{"compound": "Si at the Σ9 (114)[1-10] symmetric tilt grain boundary in bcc W", "system": "substituting for W 1.3 Å from the boundary plane, one solute atom per 0.85 nm²", "method": "r2SCAN meta-GGA", "remark": "this method missed its lab check", "solute segregation energy, referenced to a substitutional site in bulk W (negative values favour segregation) [eV]": -0.84}